{"formula": "(0001)-oriented wurtzite-phase ZnO, surface-hydroxylated to 5.6 bridging OH groups/nm²", "case": "surface Zn atom (bonded to 4 O, and to O of the adsorbate; 1.2 Å below the adsorbate-free surface's top heavy atom; one of 2 alike) beside intact adsorbed hexafluoroacetylacetone (enol), areal coverage of 0.92 per square nanometer", "xc": "r2SCAN on r2SCAN+rVV10 geometries", "remark": "the slab has an unscreened polarization field; a bond of the surface opens", "Bader atomic charge q(Zn) in the electronic ground state [e]": 1.34, "Bader charge on core-ionised Zn, counting the hole's positive charge [e]": 1.92}
{"formula": "am-InGaZnO4 with a surface OH concentration of 6.9 per nm²", "case": "surface Zn atom (bonded to 3 O, and to C of the adsorbate; 0.7 Å below the adsorbate-free surface's top heavy atom) beside intact adsorbed Pt(MeCp)Me3, areal coverage of 0.86 per square nanometer", "xc": "r2SCAN on r2SCAN+rVV10 geometries", "remark": "one small patch, and a learned potential made the glass; the surface is metastable, as it has a lower form; partly dissociated, with a bond stretched by over 18%; a bond of the surface opens", "Bader atomic charge q(Zn) in the electronic ground state [e]": 1.23, "Bader charge on core-ionised Zn, counting the hole's positive charge [e]": 1.73}
{"formula": "Zn interstitial in a-W50Si20N30", "case": "geometry-optimized from the largest cavities, site average", "xc": "DFT (r2SCAN)", "remark": "a learned potential made the glass", "Bader charge of Zn at rest [e]": 0.44, "V_Bader(Zn) at the energy minimum [Å3]": 11.2, "on-site magnetic moment of zinc in its relaxed configuration [μB]": 0, "nearest-neighbor distance of Zn in the relaxed structure [Å]": 2.15}
{"formula": "Zn interstitial in a-Ti47N33O20", "case": "geometry-optimized from the largest cavities, site average", "xc": "DFT (r2SCAN)", "remark": "a learned potential made the glass", "Bader charge of Zn at rest [e]": 0.35, "V_Bader(Zn) at the energy minimum [Å3]": 13.5, "on-site magnetic moment of zinc in its relaxed configuration [μB]": 0, "nearest-neighbor distance of Zn in the relaxed structure [Å]": 2.02}
{"formula": "RhAl", "sg": "Pm-3m", "case": "Zn on Rh's site", "xc": "DFT (r2SCAN)", "QTAIM atomic charge q(Zn) [e]": -0.52, "magnetic moment on the Zn atom [μB]": 0, "relaxation volume [Å3]": 2.5, "nearest Zn–Al separation [Å]": 2.61, "nearest Zn–Rh separation [Å]": 2.97}
{"formula": "ZnTe", "sg": "F-43m", "xc": "DFT (r2SCAN)", "Bader charge of Zn on the site beside 4 Te [e]": 0.59, "Bader charge of Te on the site beside 4 Zn [e]": -0.59}
{"formula": "trigonal niobium subnitride", "sg": "P-31m", "case": "Zn diffusion by exchange with a vacancy, substituting for Nb, as a complex with a vacant Nb site", "xc": "DFT (r2SCAN)", "QTAIM (Bader) net atomic charge of Zn at the saddle point [e]": 0.03, "μ(Zn) at the transition state [μB]": 0, "transition-state relaxation volume [Å3]": -1.9, "closest Zn-N contact in the saddle-point configuration [Å]": 2.19, "closest Zn-Nb contact in the saddle-point configuration [Å]": 2.68}
{"formula": "W-site Zn in amorphous Ni55W45", "case": "mean value over the sites sampled", "xc": "DFT (r2SCAN)", "remark": "a learned potential made the glass", "Bader effective charge of Zn, positive for electron loss [e]": 0.04, "Bader atomic volume of Zn [Å3]": 11.9, "magnetic moment on Zn [μB]": 0, "nearest-neighbor distance of Zn [Å]": 2.41}
{"formula": "hexagonal tungsten monocarbide", "sg": "P-6m2", "case": "Zn_C center", "xc": "DFT (r2SCAN)", "QTAIM atomic charge q(Zn) [e]": -0.35, "magnetic moment on the Zn atom [μB]": 0, "relaxation volume [Å3]": 10.3, "nearest Zn–W separation [Å]": 2.33, "nearest Zn–C separation [Å]": 2.84}